Ga3NAs2 in Pmm2, orthorhombic, neutral point defect V_N, 24 atoms per supercell, pure elements as reference | DFT (LDA) (remark: doubtful: it includes the strain energy of another functional's geometry) | energy of formation 1.7 eV